1. ordered ZnS₀.₈Te₀.₂ [I-4m2, tetragonal]: DFT-r2SCAN mh* (harmonic average over directions) 0.475 m0
2. NbAg₃O₄ [Imm2, orthorhombic]: BLYP (remark: doubtful) mh* (harmonic average over directions) 1.495 m0
3. Zn₄BeSe₅ [R3m, rhombohedral]: DFT-PBEsol mh* (harmonic average over directions) 0.271 m0, shear modulus (VRH average) 31.27 GPa, E_Hill 81.25 GPa, single-crystal elastic constant C11 113.5 GPa, single-crystal elastic constant C12 45.79 GPa
4. Sr2Zn3CdO6 [C2]: TASK (remark: doubtful) mh* (harmonic average over directions) 1.139 m0
5. CsIF [I4/mmm, tetragonal]: DFT-r2SCAN mh* (harmonic average over directions) 1.520 m0
6. BNbO₄ [I-4, tetragonal]: HSEsol (remark: doubtful) mh* (harmonic average over directions) 1.997 m0
7. Al₂Na₂SeS₃ [P1, triclinic]: DFT-PBEsol mh* (harmonic average over directions) 0.644 m0, shear modulus (VRH average) 14.26 GPa, E_Hill 35.42 GPa, frequency of the highest optical mode at Γ in the computed cell 485.0 cm⁻¹, E_mix (ref. NaAlSe₂ and NaAlS₂, both C2/c) 3.321 meV atom⁻¹, ν (Hill average) 0.241
8. CdMgGe₂P₄ [I-4, tetragonal]: DFT-PBEsol mh* (harmonic average over directions) 0.244 m0, shear modulus (VRH average) 33.48 GPa, E_Hill 86.81 GPa, single-crystal elastic constant C11 106.4 GPa, single-crystal elastic constant C12 54.49 GPa